First-principles data

r²SCAN+rVV10 run on C22H16CoN14S2 [P-1] finished: modulus of rigidity = 7.9 GPa, Young's modulus (Y) = 20.9 GPa, lateral contraction ratio ν = 0.32, ρ = 1.75 g/cm^3, bulk modulus (K) = 14.7 GPa, elastic anisotropy index Aᵁ = 3.5
DFT-r2SCAN run on CaZnAl [Pnma] finished: C44 = 57.3 GPa, C55 = 32.7 GPa, C66 = 31.2 GPa
DFT-r2SCAN run on La2Ag3ZnIn4 [P-4m2] finished: unscreened Drude plasma frequency ħω_p = 4.64 eV, lowest of the three principal unscreened plasma energies = 3.99 eV, lowest-energy plasmon = 11.04 eV, localised surface plasmon Q factor (−ε1/ε2) for 633 nm light = 0.35, solar energy absorption of an opaque layer = 40 %, daylight transmittance of a 10 nm film = 34 %
DFT-r2SCAN run on Hf2Zr2Ni2In5 [P2/m] finished: imaginary part of the interband dielectric function at 0.5 eV = 56, imaginary part of the interband dielectric function at 0.75 eV = 39, imaginary part of the interband dielectric function at 1 eV = 31, imaginary part of the interband dielectric function at 1.25 eV = 29, imaginary part of the interband dielectric function at 1.5 eV = 27, imaginary part of the interband dielectric function at 2 eV = 21
DFT-r2SCAN run on CaGaSn [P3m1] finished: Ca 3d partial density of states at the Fermi level per eV per Ca atom = 0.39, Ga 4s partial density of states at the Fermi level per eV per Ga atom = 0.042, Ga 4p partial density of states at the Fermi level per eV per Ga atom = 0.25, Sn 5s partial density of states at the Fermi level per eV per Sn atom = 0.014, Sn 5p partial density of states at the Fermi level per eV per Sn atom = 0.26
DFT-r2SCAN run on rubidium indium molybdate [P-3m1] finished: Rb 4p orbital occupancy per atom = 6.0, occupied Rb 4p band centre relative to the VBM = -7.85 eV, In 5s orbital occupancy per atom = 0.5, occupied In 5s band centre relative to the VBM = -5.38 eV, In 5p orbital occupancy per atom = 0.7, occupied In 5p band centre relative to the VBM = -3.60 eV
r²SCAN+U shifted to the HSE06 gap run on LuFeTeO6 [P-31c] finished: ordinary refractive index at 589 nm = 2.05, refractive index along the c axis at 589 nm = 1.96
DFT-r2SCAN run on MnCuAu2 [Fm-3m] finished: average partial charge on manganese by Bader partitioning = 1.05 e, average partial charge on copper by Bader partitioning = 0.30 e, average partial charge on gold by Bader partitioning = -0.67 e
DFT-r2SCAN run on LaZrFe10 [Pmmm] finished: formation enthalpy = 0.1 eV per atom
DFT-r2SCAN run on NiPd2Pt5 [I4/mmm] finished: d ln M/d ln V = 1.26, bulk modulus (K) = 231 GPa
DFT-HSE06 run on Ca2GaAlO5 [Cmc21] finished: theoretical band-gap energy = 5.2 eV
DFT-HSE06 run on AlTi4Se4S4 [F-43m] finished: theoretical smallest direct gap = 1.24 eV
DFT-r2SCAN run on Sr3Au3Sn2 [Cmcm] finished: reflectance at a wavelength of 450 nm = 47 %, reflectance at a wavelength of 550 nm = 51 %, reflectance at a wavelength of 633 nm = 52 %, reflectance at a wavelength of 650 nm = 52 %
r²SCAN+rVV10 shifted to the HSE06 gap run on C10H11NO4S [P-1] finished: direct absorption edge (α = 1 μm⁻¹) = 3.37 eV, theoretical optical absorption onset relative to Eg = 0.28 eV, direct absorption edge (α = 10 μm⁻¹) = 4.03 eV, absorption coefficient at 589 nm from direct transitions = 0.00 per μm, theoretical maximum power conversion efficiency of a 0.5 μm thick solar cell from direct absorption = 1.4 %
DFT-r2SCAN run on Cs2K2TeO5 [P42/mnm] finished: theoretical Eg^dir (with SOC) = 2.90 eV
r²SCAN+rVV10 run on Ba4GeAs4 [P42/nmc] finished: Ba 5p orbital occupancy per atom = 6.0, occupied Ba 5p band centre relative to the VBM = -13.26 eV, Ge 4s orbital occupancy per atom = 1.3, occupied Ge 4s band centre relative to the VBM = -9.16 eV, Ge 4p orbital occupancy per atom = 2.6, As 4s orbital occupancy per atom = 1.7
DFT-r2SCAN run on Ca4ScZn5 [P4/mmm] finished: Sc 3d orbital occupancy per atom = 2.2, DOS-weighted average of E − EF over occupied Sc 3d states = -1.40 eV, Zn 3d orbital occupancy per atom = 10, DOS-weighted average of E − EF over occupied Zn 3d states = -7.17 eV
DFT-r2SCAN run on Pd3Cu [Imm2] finished: worst-axis ρ0λ = 10.2 ×10⁻¹⁶ Ω m², transport spin polarization Pt = 11 %
r²SCAN+rVV10 shifted to the HSE06 gap run on KBiP2S7 [P21/c] finished: static index of refraction (electronic only) = 2.47, optical permittivity ε_opt = 6.10, 589 nm refractive index = 2.64, Δn (long-wavelength limit) = 0.120, birefringence Δn at 589 nm = 0.169, Abbe number (νd) = 11
DFT-r2SCAN run on Sr2Ir3AuSb4 [P-4m2] finished: imaginary part of the interband dielectric function at 3 eV = 6.5, imaginary part of the interband dielectric function at 5 eV = 8.6
DFT-r2SCAN run on Sc3MgRh2 [P4/mmm] finished: hyperbolic bandwidth = 0.00 eV, average interband ε₂ between 800 and 2500 nm = 33
DFT-r2SCAN run on Ba2Pt3Zn5 [Ibam] finished: Ba 5p orbital occupancy per atom = 6.0, DOS-weighted average of E − EF over occupied Ba 5p states = -13.39 eV, Pt 5d orbital occupancy per atom = 9.4, DOS-weighted average of E − EF over occupied Pt 5d states = -2.98 eV, Zn 3d orbital occupancy per atom = 10, DOS-weighted average of E − EF over occupied Zn 3d states = -7.34 eV
DFT-r2SCAN run on Pd8Al21 [I41/a] finished: C11 = 212 GPa, C12 = 93.6 GPa, C13 = 82.6 GPa, C33 = 192 GPa, C44 = 61.6 GPa, C66 = 52.7 GPa
r²SCAN+rVV10 run on HgInSeI [P3m1] finished: occupied Se 4p band centre relative to the VBM = -2.66 eV, I 5p orbital occupancy per atom = 5.5, occupied I 5p band centre relative to the VBM = -2.06 eV